Computed values

[r²SCAN+rVV10] β-Si3N4(0001) with 6.0 NH2 and 6.0 NH per nm², N atom (in Cl3H3MoN2; bonded to 2 H and N; accepting an H bond from N, donating an H bond to Cl) of the adsorbed product of the step N-MoCl4* + N2H4 → N-MoCl3(NHNH2)* + HCl (earlier: MoCl5 binds at N-H and loses Cl as HCl), coverage 0.67 per nm² (remark: the product may have lower forms): d(N–H) = 1.02 Å, d(N–N) = 1.42 Å, r(H···A) as hydrogen-bond acceptor from N–H = 2.11 Å, H···acceptor distance of the hydrogen bond donated to Cl = 2.38 Å, perpendicular height above the outermost heavy atom of the adsorbate-free substrate = 2.7 Å
[r²SCAN+rVV10] SiO2(101) (α-cristobalite, single SiOH: 4.9 nm⁻²), N atom (in C12H31MoN4; bonded to H, C and Mo; accepting an H bond from O) of the adsorbed product of the step O-H* + Mo(NtBu)2(NMe2)2 → O-Mo(NtBu)(NHtBu)(NMe2)2*, coverage 0.61 per nm² (remark: the product may have lower forms): d(N–H) = 1.02 Å, d(N–C) = 1.48 Å, d(N–Mo) = 2.03 Å, r(H···A) as hydrogen-bond acceptor from O–H = 1.80 Å, perpendicular height above the outermost heavy atom of the adsorbate-free substrate = 1.5 Å
[r²SCAN+rVV10] amorphous Al2O3 with 7.2 OH groups/nm², N atom (in C8H25MoN4; bonded to H, 2 C and Mo; donating an H bond to O) of reacted Mo(NMe2)4 (turned into C8H25MoN4 (with H from the slab, on O)), coverage 0.90 per nm² (remark: one small patch, and a learned potential made the glass; the surface is metastable, as it has a lower form; other products may be lower): d(N–H) = 1.04 Å, d(N–C) = 1.47 Å, d(N–Mo) = 2.25 Å, H···acceptor distance of the hydrogen bond donated to O = 1.77 Å, perpendicular height above the outermost heavy atom of the adsorbate-free substrate = 0.2 Å
[r²SCAN+rVV10] amorphous HfO2 with 6.7 OH groups/nm², N atom (bonded to H and 2 C, and to Hf of the surface) of intact adsorbed HNMe2, coverage 0.84 per nm² (remark: one small patch, and a learned potential made the glass): d(N–H) = 1.02 Å, d(N–C) = 1.47 Å, d(N–Hf_surf) = 2.43 Å, perpendicular height above the outermost heavy atom of the adsorbate-free substrate = -1.2 Å